| formula | symmetry | system | theory | remark | result | expt. |
|---|---|---|---|---|---|---|
| Sc2TaNbO8 | P2 | - | GGA-PBE | - | transverse speed of sound in a polycrystal 3.462 km/s; elastic Debye temperature 505.2 K | - |
| W$_{3}$MoSe$_{6}$Te$_{2}$ | Pm, no. 6 | - | r2SCAN+D3(BJ) | - | density 8.708 g/cm³; mean distance to the nearest neighbour 2.559 Å; lattice constant a 5.807 Å; lattice constant b 3.359 Å; lattice constant c 13.46 Å; β of the conventional cell 90.83 ° | - |
| Co$_{3}$NiSi$_{8}$ | Pm$\bar{3}$m, no. 221 | Ru incorporated on the Ni sublattice, 1 out of 4 | r2SCAN meta-GGA | doubtful: it includes the strain energy of another functional's geometry | substitution energy 0.75 eV | - |
| ZrTaC$_{2}$ | R$\bar{3}$m, no. 166 | W incorporated on the Ta sublattice, dopant: W, 6.25% | r2SCAN meta-GGA | doubtful | density of states within about 0.4 eV of the Fermi level 0.283 states/eV per atom | - |
| GaAl$_{4}$P$_{5}$ | Cm, no. 8 | C incorporated on the P sublattice (site 3 of 5), 1 out of 15 | PW91 | doubtful: it includes the strain energy of another functional's geometry | substitution energy 2.62 eV | - |
| monoclinic cesium hydrogen sulfate | - | N incorporated on the O sublattice (site 3 of 4), 1 out of 16 | GGA-PBEsol | - | net spin moment of the cell 1 μB | - |
| 3C-silicon carbide | F$\bar{4}$3m, no. 216 | (110)-oriented surface, 9.3-Å-thick slab passivated with hydrogen | DFT-LDA | doubtful: it includes the strain energy of another functional's geometry | surface energy relative to the bulk and H2 molecules -0.228 J/m² | - |
| MgZnAl4O8 | F-43m | - | GGA-PBE | - | mean electronic relative permittivity 3.263; long-wavelength refractive index (mean over directions) 1.806; birefringence (extraordinary less ordinary index) 0.000 | - |
| MgZnO$_{2}$ | P3m1, no. 156 | - | GGA-PBEsol | - | calculated widest gap near the Fermi level 1.459 eV; calculated gap between filled and empty levels 1.459 eV | Mg0.5Zn0.5O (alloy): band gap = 4.5 eV (film, metastable solid solution) |
| SrAg$_{2}$Sn$_{2}$ | I4/mmm, no. 139 | (100)-oriented surface, 9.2-Å-thick slab | vdW-DF2 | - | surface energy 0.57 J/m2 | - |
| fluorite-type purple plague | - | (111)-oriented surface, 6.9-Å-thick slab | WC | - | density of states within about 0.2 eV of the Fermi level 0.580 states/eV per atom | - |
| SrCaSbI | P4/mmm, no. 123 | - | PET-MAD-S 1.6+D3(BJ) (machine-learned potential) | - | bulk modulus 35 GPa | - |
| Na$_{4}$ZrCO$_{6}$ | C2, no. 5 | (100)-oriented surface, 14.0-Å-thick slab | DFT-LDA | - | electron affinity 1.81 eV | - |
| CoNiSi$_{2}$ | P2$_{1}$, no. 4 | - | GGA-PBE | - | volume 11.1 Å³/atom | - |
| Sc$_{2}$In$_{2}$AlN$_{5}$ | Imm2, no. 44 | (010)-oriented surface, 6.8-Å-thick slab | SevenNet-0 (machine-learned potential) | - | surface energy 0.66 J/m2 | - |
| SnMoSeS$_{3}$ | Pm, no. 6 | - | r2SCAN+rVV10 | doubtful: it includes the strain energy of another functional's geometry | energy of mixing from SnMoSe4 and SnMoS4 in the P21/m structure -3.894 meV/atom | - |